DFT results

Formula, Symmetry, Case, Method, Remark, Result
the reaction SiClOC(CH3)(CHC(CH3)(O))* → SiOC(CH3)(CHC(CH3)(O))* + Cl* on Ni/Si-terminated NiSi(010) (axes b < a < c), -, -, harmonic transition-state theory on RPBE//rev-vdW-DF2, -, "log10 of the forward rate constant in s⁻¹ (200 °C) 5.8; log10 of the forward rate constant in s⁻¹ (300 °C) 7.1; log10 of the forward rate constant in s⁻¹ (400 °C) 8.0; log10 of the backward rate constant in s⁻¹ (300 °C, per site at unit coverages) 6.2"
bare Cu(111) substrate, -, "ordered monolayer of the thiol C4H10S (R-SH → RS* + ½ H2, R = butyl), 4.55 molecules per nm², 1 per cell", optB88-vdW on rev-vdW-DF2 geometries, not checked against measurements; noisy by about 0.05 eV, work function of the uncoated surface 5.07 eV
hexagonal Al5 W1, P6322, interstitial Al, LAK + defect scattering theory, "not checked against measurements; only the initial slope, as a whole at.% may add far less; may not be converged with the cell's size; a host atom left its site as it relaxed; may depend on the cell's size; another form has nearly the same energy", residual resistivity in the dilute limit (averaged over directions) 14.6 μΩ cm per at.%
amorphous ternary oxide containing gallium and zinc in a mole ratio of 1 to 1, -, "Ga atom (bonded to 4 O at 1.80 to 1.91 Å), defect-free, quenched sample 2", r2SCAN with semicore states, such values missed their lab check; a learned potential made the glass, quadrupole coupling C_Q of ⁷¹Ga -23.5 MHz